Simulation summary

- NiPt4 (space group I4/m): DFT-r2SCAN average volume per atom 14.5 Å3/atom
- Li4P2Sr (space group R-3m), lithium self-interstitial: DFT-HSE06 transition level ε(0/1+) measured from the VBM 1.62 eV, donor ionization energy (0/1+) 0.03 eV
- OPb2Ti6 (space group P-3m1), (0001) face, terminated by a half layer of O over Pb: DFT-r2SCAN vertical relaxation of surface oxygen (negative towards the centre of the slab) -0.35 angstrom
- pyrite-type GeN2 (space group Pa-3), O on N's site, in equilibrium with the phases into which the crystal would decompose: r²SCAN with HSE06 band edges formation energy (charge +1, Fermi level at VBM) 0.65 eV, formation energy (charge 0, Fermi level at VBM) 1.66 eV, formation energy (charge -1, Fermi level at VBM) 2.99 eV
- AgCuS (space group Pnma), (010) face, terminated by AgCuS over AgCuS: DFT-r2SCAN vertical relaxation of surface silver (negative towards the centre of the slab) -0.10 angstrom, vertical relaxation of surface copper (negative towards the centre of the slab) -0.67 angstrom, vertical relaxation of surface sulfur (negative towards the centre of the slab) 0.37 angstrom
- CuH3Na2 (space group Cmce), copper self-interstitial: r²SCAN with HSE06 band edges transition level ε(1−/1+) measured from the VBM 2.66 eV, transition level ε(1−/1+) measured down from the CBM 0.98 eV
- baddeleyite-type TiO2 (space group P21/c), Si on Ti's site, in the growth that favours it most: r²SCAN with HSE06 band edges formation energy (charge +2, Fermi level at VBM) 0.74 eV, formation energy (charge +1, Fermi level at VBM) 0.74 eV, formation energy (charge 0, Fermi level at VBM) 1.50 eV
- Ni2P (space group P-62m), (10-10) surface, ending in Ni over P, Ni and Ni2P: DFT-r2SCAN surface energy 1.31 J/m2
- S2Sr (space group I4/mcm), nitrogen-for-sulfur substitution: r²SCAN with HSE06 band edges transition level ε(0/1+) measured from the VBM 0.44 eV, donor ionization energy (0/1+) 1.91 eV, acceptor ionization energy (1−/0) 1.05 eV, transition level ε(1−/0) measured down from the CBM 1.30 eV
- PS4Y (space group I41/acd), chlorine-for-sulfur substitution, 32g site at (0.09, 0.11, 0.0), under growth conditions most favorable to the defect: r²SCAN with HSE06 band edges (remark: further charges may be stable) ΔH_f (E_F = E_VBM + E_g/2) 1.13 eV
- ScTa2S6 (space group C2/m): r²SCAN+rVV10 calculated fundamental gap including spin–orbit effects 0.00 eV
- chalcopyrite N2SnZn (space group I-42d), (001) face, terminated by Sn (out of ZnSn) over 2 N, from the bulk band edges: DFT-r2SCAN ionisation energy 5.28 eV
- Ta1.5Cr1.5B4 (space group Immm), random mixed crystal: DFT-r2SCAN site-averaged size of the atomic-sphere spin moment on chromium 1.73 Bohr magnetons
- C5Ca4Ni3 (space group C2/m), (100) face, terminated by Ca over C: DFT-r2SCAN isotropic surface stress f (tensile positive) 1.2 N/m
- zircon-type HfO4Si, boron-lanthanum pair (B_{Si}–La_{Hf}): PBE0 (remark: the host may rearrange around B_Si–La_Hf(+1)) transition level ε(0/1+) measured from the VBM 0.60 eV
- wurtzite GaN (space group P63mc), B on Ga's site next to interstitial Ga: DFT-HSE06 spin magnetic moment in the +1 charge state 0 Bohr magnetons, spin magnetic moment in the 0 charge state 1 Bohr magnetons
- Mg3O8V2 (space group R-3m): r²SCAN with HSE06 band edges (remark: only lower bounds) p-type pinning level above the valence band edge 2.46 eV, n-type doping limit below the CBM 0.54 eV
- Fe2O9Sr3W (space group C2/m), (110) face, terminated by a half layer of Fe over O (out of SrO3), a half layer of Fe, SrO2 (out of SrO3), a half layer of Fe and SrO, from the bulk band edges: DFT-HSE06 CBM depth below vacuum 2.14 eV
- Zn8Se7S (space group F-43m), (100) surface, ending in half a plane of Zn over Se3S, from the bulk band edges: DFT-HSE06 ionisation energy 5.96 eV
- As2LaPd2 (space group I4/mmm), (103) face, terminated by Pd over As: DFT-r2SCAN surface energy 0.67 J/m2
- α-quartz GeO2 (space group P3121), phosphorus-silicon pair (P_{Ge}–Si_{Ge}): DFT-HSE06 spin magnetic moment in the +1 charge state 0 Bohr magnetons
- ordered Ga0.5Al0.5N (space group Pmc21), nitrogen-on-gallium antisite, under the most favorable growth conditions for the defect: r²SCAN with HSE06 band edges formation energy (charge +2, Fermi level at VBM) 6.14 eV, formation energy (charge +1, Fermi level at VBM) 7.06 eV, formation energy (charge 0, Fermi level at VBM) 9.28 eV, formation energy (charge -1, Fermi level at VBM) 11.60 eV, formation energy (charge -2, Fermi level at VBM) 15.29 eV
- Al2ErGe2 (space group P-3m1), (0001) face, terminated by Al over Ge: DFT-r2SCAN isotropic surface stress f (tensile positive) 2.2 N/m
- LiN4ReSr2 (space group P21/m): DFT-r2SCAN calculated minimum direct band gap 2.22 eV, calculated fundamental gap including spin–orbit effects 2.21 eV